Calculated properties

formula & space group & theory & result & expt. \\
\hline
4H-ZnS & P63mc & r²SCAN & calculated density 4.13 g/cm3; energy relative to competing phases -598 meV atom⁻¹; cohesive energy 3.19 eV atom⁻¹ & ZnS (phase not stated): density = 4.1 g/cm³ (Ag-activated, small amount), cohesive energy = 143.4 kcal/mol, or 3.109 eV per atom \\
NaCl-type thulium mononitride & - & r²SCAN & calculated density 11.11 g/cm3; energy relative to competing phases -362 meV atom⁻¹ & density = 10.84 g/cm³ (NaCl type) \\
Pd5Ge & C2/m & r²SCAN+rVV10 & calculated density 11.36 g/cm3; energy relative to competing phases -17 meV atom⁻¹; cohesive energy 4.70 eV atom⁻¹; density of states at the Fermi level 0.48 per eV per atom & - \\
tetragonal Al$_{3}$Ru$_{2}$ & I4/mmm & r²SCAN+rVV10 & calculated density 6.99 g/cm3; energy relative to competing phases -19 meV atom⁻¹; cohesive energy 5.67 eV atom⁻¹; density of states at the Fermi level 0.23 per eV per atom & - \\
triclinic MoMgLa$_{2}$O$_{6}$ & P$\bar{1}$ & r²SCAN+U & calculated density 6.47 g/cm3; energy relative to competing phases -6 meV atom⁻¹ & - \\
hexagonal zinc monoxide (ZnO) & P6$_{3}$mc & r²SCAN & calculated density 5.73 g/cm3; energy relative to competing phases 7 meV atom⁻¹; cohesive energy 3.79 eV atom⁻¹ & ZnO (hexagonal, P63mc): density = 5606 kg/m³ (293 K), cohesive energy = 724 kJ/mol (atomization energy at 0 K) \\
cubic CuMgAs & F$\bar{4}$3m & r²SCAN & calculated density 5.35 g/cm3; energy relative to competing phases 52 meV atom⁻¹; cohesive energy 3.22 eV atom⁻¹; density of states at the Fermi level 0.02 per eV per atom & - \\
hexagonal Al$_{3}$Ir & P6$_{3}$/mmc & PBEsol & calculated density 7.43 g/cm3; energy relative to competing phases 12 meV atom⁻¹; density of states at the Fermi level 0.25 per eV per atom & - \\
GaV3O8 & Cm & r²SCAN+U & calculated density 4.26 g/cm3; energy relative to competing phases 32 meV atom⁻¹ & - \\
Li2TeO4 & P4122 & r²SCAN & calculated density 4.51 g/cm3; energy relative to competing phases -51 meV atom⁻¹; cohesive energy 4.08 eV atom⁻¹ & density = 4.48 g/cm³ (tetragonal, distorted inverse spinel, measured density) \\
Al$_{2}$BiAs & I-42d, no. 122 & r²SCAN+rVV10 & calculated density 5.23 g/cm3; cohesive energy 3.53 eV atom⁻¹ & - \\
orthorhombic K$_{5}$AsS$_{4}$Br$_{2}$ & Amm2 & r²SCAN+rVV10 & calculated density 2.41 g/cm3; energy relative to competing phases 62 meV atom⁻¹; cohesive energy 3.21 eV atom⁻¹ & - \\
monoclinic Y$_{5}$Te$_{8}$ & C2/m & r²SCAN+rVV10 & calculated density 5.24 g/cm3; energy relative to competing phases 81 meV atom⁻¹; cohesive energy 4.74 eV atom⁻¹; density of states at the Fermi level 0.41 per eV per atom & - \\
hexagonal rhodium bromide (RhBr$_{3}$) & P6$_{3}$/mcm & r²SCAN+U+rVV10 & calculated density 5.20 g/cm3; energy relative to competing phases 55 meV atom⁻¹ & RhBr3 (monoclinic, C2/m): density = 5.56 g/cm³ \\
cubic ordered Sr$_{0.75}$Ca$_{0.25}$O & Pm$\bar{3}$m & r²SCAN & calculated density 4.65 g/cm3; energy relative to competing phases 37 meV atom⁻¹ & - \\
rhombohedral Y$_{4}$SbTe$_{3}$ & R$\bar{3}$m & r²SCAN & calculated density 6.05 g/cm3; energy relative to competing phases 20 meV atom⁻¹; density of states at the Fermi level 0.49 per eV per atom & - \\
orthorhombic lithium tetrathiophosphate (Li$_{3}$PS$_{4}$) & Pmn2$_{1}$ & r²SCAN+rVV10 & calculated density 1.93 g/cm3; energy relative to competing phases -16 meV atom⁻¹; cohesive energy 3.67 eV atom⁻¹ & - \\
TiNiP2 & Pnma & r²SCAN & calculated density 5.29 g/cm3; energy relative to competing phases 60 meV atom⁻¹; cohesive energy 4.89 eV atom⁻¹; density of states at the Fermi level 0.42 per eV per atom & - \\
scheelite-type strontium molybdate(VI) & I4$_{1}$/a & r²SCAN & calculated density 4.69 g/cm3; energy relative to competing phases -256 meV atom⁻¹; cohesive energy 5.90 eV atom⁻¹ & density = 4.662 g/cm³ (scheelite) \\
alpha-ditantalum carbide & P$\bar{3}$m1 & r²SCAN & calculated density 15.01 g/cm3; cohesive energy 8.49 eV atom⁻¹; density of states at the Fermi level 0.21 per eV per atom & density = 15 g/cm³; Ta2C (hexagonal): cohesive energy = 8.58 eV per atom (atomization energy from thermochemical data at 298 K) \\
K3Ge3N5 & P-1 & r²SCAN & calculated density 3.90 g/cm3; energy relative to competing phases 70 meV atom⁻¹; cohesive energy 3.64 eV atom⁻¹ & - \\
Rb2KScF6 & I4/m & r²SCAN & calculated density 3.38 g/cm3; energy relative to competing phases -14 meV atom⁻¹; cohesive energy 4.72 eV atom⁻¹ & - \\
CsCuO & I4/mmm & r²SCAN & calculated density 4.80 g/cm3; energy relative to competing phases -52 meV atom⁻¹; cohesive energy 3.53 eV atom⁻¹ & - \\
tetragonal Ag$_{2}$CaS$_{2}$ & I4$_{1}$/amd & r²SCAN+rVV10 & calculated density 5.04 g/cm3; energy relative to competing phases 54 meV atom⁻¹; cohesive energy 3.95 eV atom⁻¹ & - \\